First-principles data

| crystal | symmetry | functional | density [g/cm³] | E_hull (compound itself excluded from the hull) [meV/atom] | atomisation energy per atom [eV per atom] | density of states at the Fermi level [per eV per atom] |
|---|---|---|---|---|---|---|
| LuHf2Pt3Sn2Bi | Cmc2_1 | DFT-r2SCAN | 13.51 | 246 | 5.61 | 0.12 |